compound	case	theory	remark	energy relative to the free gas (at the transition state for passing through) [eV]	barrier to pass through the sheet from its physisorption well on the upper side [eV]
one H2 molecule on free-standing monolayer h-BN with a ten-atom hole (two fused rings) whose 8 rim atoms each carry one H	the relaxed defect's two sides differ, and one is called the upper	rev-vdW-DF2 on r²SCAN+rVV10 geometries	r2SCAN+rVV10 missed its lab check on the few such cases measured; partly strain, at r2SCAN+rVV10's lattice constant	0.031	0.099